Computed values

At the HSEsol level, NiPt2 (I4/mmm) shows an electronic DOS in a window of about ±0.2 eV centered on the Fermi energy of 0.366 states/eV per atom, a near-E_F spin polarization of -23.04 % and a highest spin magnetic moment among all atomic sites of 1.282 μB.
According to v2-sregTM, Ge2Ir (Fm-3m) has an electronic DOS in a window of about ±0.2 eV centered on the Fermi energy of 0.419 states/eV per atom and a mean Fermi velocity ⟨v_F⟩ of 7.099 10⁵ m/s.
At the optB86b-vdW+SOC level, InPu2Rh2(100) (P4/mbm) (3.7-Å-thick slab) shows an electronic DOS in a window of about ±0.2 eV centered on the Fermi energy of 2.926 states/eV per atom, a highest spin magnetic moment among all atomic sites of 4.726 μB and a largest magnitude of the atomic orbital moment μ_L of 2.949 μB.
According to sX-LDA, AgMg6Rh(100) (I4/mmm) (6.8-Å-thick slab) (remark: doubtful) has an electronic DOS in a window of about ±0.2 eV centered on the Fermi energy of 0.364 states/eV per atom.